DFT results

Q: What does HSE06 give for oxygen vacancy with incorporated hydrogen near the interface between amorphous La2O3 and the amorphous SiO2 beneath it (1.8 Å deep in a-La2O3, measured from interface 1) (remark: one site in one model; the passivant doesn't stay bonded at the defect; this method missed its lab check)?
A: The 139La isotropic hyperfine interaction at the main spin-bearing atom, charge state +2 is 475.3 MHz.